Simulation summary

## CuAg2Zn5 [I4/mmm, #139]
DFT (r2SCAN) results
real permittivity ε′ at 633 nm: -14
imaginary part of the relative permittivity at 633 nm: 16

## AgCuHgSiSe4 [I-4, #82]
DFT (r2SCAN) results
CBM effective mass: 0.07 m0

## Cs5Pt2At [I4/mcm, #140]
DFT (r2SCAN) results
ΔE_f: -0.48 eV atom⁻¹

## C15H11N5O [P-1, #2]
r2SCAN+rVV10 results
avg. Bader charge (C): 0.14 e
avg. Bader charge (H): 0.09 e
avg. Bader charge (O): -0.34 e
avg. Bader charge (N): -0.54 e

## Na2NpSbTe4 [P2/m, #10]
r2SCAN+rVV10 results
computed band gap: 0.71 eV

## Sm3RuO7 [Amm2, #38]
DFT (r2SCAN) results
B/G: 1.82
v_l: 5.43 km s⁻¹
transverse acoustic velocity: 3.05 km s⁻¹
average speed of sound: 3.40 km s⁻¹
characteristic Debye temperature Θ: 425 K
amorphous limit of the lattice thermal conductivity: 1.1 W/m-K

## Yb2O2(CO3) [Cmcm]
hybrid DFT (HSE06) results
computed minimum direct band gap: 4.71 eV

## AgBiMgTe3 [P21/m]
r2SCAN+rVV10 results
avg. Bader charge (Ag): 0.08 e
avg. Bader charge (Bi): 0.82 e
avg. Bader charge (Mg): 1.61 e
avg. Bader charge (Te): -0.84 e

## Na3Al(BO3)2 [P-3m1, #164]
DFT (r2SCAN) results
hole effective mass m_h* in the (001) plane: 1.1 m0

## HfNbSi2As2 [P4mm, #99]
DFT (r2SCAN) results
magnitude of e²qQ/h at the Nb site: 31.5 MHz
highest NQR transition frequency for Nb: 5.25 MHz
EFG tensor eigenvalue V_zz for Si: -4.80 ×10²¹ V/m²
asymmetry parameter of the electric field gradient at Si: 0.03

## YScIr2Ga4 [Amm2, #38]
DFT (r2SCAN) results
interband contribution to ε_2 at 3 eV: 13
interband contribution to ε_2 at 5 eV: 9.0

## Ti3CSb [Cmcm, #63]
DFT (r2SCAN) results
plasma frequency ω_p: 2.90 eV
rms electron group velocity at E_F: 2.93 ×10⁵ m/s
ρ_0 × λ: 18.2 ×10⁻¹⁶ Ω m²
lowest Drude plasma frequency: 2.21 eV
maximum Drude plasma frequency: 3.51 eV
figure of merit ρλ along the optimal transport axis: 12.6 ×10⁻¹⁶ Ω m²

## Y3ZnAl3 [C2/m, #12]
DFT (r2SCAN) results
elastic constant C11: 138 GPa
elastic constant C12: 42.0 GPa
elastic constant C13: 32.2 GPa
elastic constant C22: 119 GPa
elastic constant C23: 49.1 GPa
elastic constant C33: 126 GPa

## Zr4Ni2H9 [P-1]
DFT (r2SCAN) results
average interband ε₂ between 800 and 2500 nm: 31

## C14H9O10S2Yb [P-1, #2]
hybrid DFT (HSE06) results
computed band gap: 3.31 eV

## Ba2YMoO6 [P2_1/c, #14]
r2SCAN+U results
band gap pressure coefficient: -11.2 meV/GPa
computed band-gap deformation potential dE_g/d ln V: 1.62 eV
d ln M/d ln V: 0.28
K: 145 GPa